{"compound": "Ag2MnSnS4", "space_group": "I-42m, No. 121", "method": "PBEsol", "remark": "doubtful", "average DOS within approximately ±0.2 eV of the Fermi level [states/eV per atom]": 0.091, "spin polarization around the Fermi energy [%]": 21.69}
{"compound": "ordered Cd0.5Zn0.5Se0.5Te0.5", "space_group": "Pmm2, No. 25", "method": "PET-OMat-S+D3(BJ) (machine-learned potential)", "formation enthalpy [eV per atom]": -0.5}
{"compound": "SmNiB4", "space_group": "I4/mmm", "method": "PBE", "unit cell dimension a [Å]": 7.615, "c-axis length [Å]": 8.586, "measured": "a = 7.627, c = 8.601 Å (298 K)"}
{"compound": "ordered Sn0.5Ge0.5Se0.25Te0.75", "space_group": "Cm, No. 8", "system": "+1.6% uniaxial strain along [001], other dimensions held", "method": "r²SCAN", "conduction-band effective mass [m_e]": 0.18}
{"compound": "lautite (CuAsS)", "space_group": "Pnma", "system": "+1% biaxial strain in the (010) plane", "method": "r²SCAN", "remark": "doubtful: the gap is so narrow that the bands may be crossed or inverted", "calculated Eg^dir [eV]": 0.283}
{"compound": "ordered In0.5Ga0.5P0.5As0.5", "space_group": "I212121, No. 24", "method": "HSE06@PBE", "calculated Eg [eV]": 1.1}
{"compound": "MnZnO2", "space_group": "P-6m2, No. 187", "method": "LDA", "remark": "not the ground state", "magnetic moment [μ_B/atom]": 1.2}
{"compound": "Sc3V3Tl2C2", "space_group": "P-4m2, No. 115", "method": "r²SCAN", "magnetic moment [μ_B/atom]": 0.6}
{"compound": "InCuO", "space_group": "P2/c, No. 13", "system": "+3% uniaxial strain along [100]", "method": "MACE-MPA-0 (machine-learned potential)", "remark": "doubtful: it relaxed to a cell whose proportions differ from the given one's by over 8%", "energy difference ΔE with respect to the unstrained lattice [meV per atom]": 1.063, "σ_uniaxial (tensile > 0) [GPa]": 0.623}
{"compound": "ordered NaMnAs0.5Sb0.5", "space_group": "P4mm, No. 99", "system": "+2.4% uniaxial strain along [110], other dimensions held", "method": "PBE", "largest single-site spin moment (m_max) [μB]": 4.062}
{"compound": "YTaO4", "space_group": "Pmn21, No. 31", "method": "PBEsol", "remark": "doubtful", "c-axis length [Å]": 9.967, "mean bond length between the Y site and its 5 nearest neighbours [Å]": 2.185}
{"compound": "BaGeCO", "space_group": "P3m1, No. 156", "method": "r2SCAN+rVV10", "average DOS within approximately ±0.2 eV of the Fermi level [states/eV per atom]": 0.861, "average vF [10⁵ m/s]": 2.386}
{"compound": "TaNb2VC2", "space_group": "Cm, No. 8", "method": "PBE", "average volume per atom [Å³/atom]": 13}
{"compound": "ordered Ta0.5Nb0.5Sb", "space_group": "Cm, No. 8", "method": "r²SCAN", "average volume per atom [Å³/atom]": 21}
{"compound": "K2PbCuI6", "space_group": "Fm-3m, No. 225", "method": "SevenNet-0 (machine-learned potential)", "formation enthalpy [eV per atom]": -0.9}
{"compound": "Al3B3N4As2", "space_group": "P3m1, No. 156", "system": "on the lattice of Al3B3N4P2", "method": "rev-vdW-DF2", "average DOS within approximately ±0.4 eV of the Fermi level [states/eV per atom]": 0.126}
{"compound": "SnSi2O6", "space_group": "C2, No. 5", "system": "-1.6% biaxial strain in the (001) plane", "method": "vdW-DF-cx", "conduction-band effective mass [m_e]": 0.58}
{"compound": "AuCu3Sn4", "space_group": "C2/m, No. 12", "system": "+0.8% biaxial strain in the (001) plane", "method": "r²SCAN", "calculated Eg [eV]": 0.0}
{"compound": "Ag2LiCl2Br", "space_group": "P3m1, No. 156", "system": "-1.5% biaxial strain in the (0001) plane", "method": "PBE", "conduction-band effective mass [m_e]": 0.31}
{"compound": "V2WCrN2", "space_group": "P4mm", "method": "PET-OMat-S (machine-learned potential)", "incompressibility [GPa]": 280}
{"compound": "AgCuAl2", "space_group": "Pmm2, No. 25", "system": "+4.5% uniaxial strain along [001], other dimensions held", "method": "EAM (force field)", "remark": "doubtful: it relaxed to a cell whose proportions differ from the given one's by over 8%", "energy difference ΔE with respect to the unstrained lattice [meV per atom]": 16.13, "σ_uniaxial (tensile > 0) [GPa]": 6.694}
{"compound": "AlB7N8", "space_group": "P-6m2, No. 187", "system": "at 1 GPa", "method": "LDA", "calculated Eg [eV]": 2.1}
{"compound": "Ga2YN3", "space_group": "Immm, No. 71", "method": "HSE06", "calculated Eg [eV]": 1.9}
{"compound": "HgTiNSb", "space_group": "P3m1, No. 156", "method": "PBEsol", "remark": "doubtful", "average DOS within approximately ±0.2 eV of the Fermi level [states/eV per atom]": 0.145}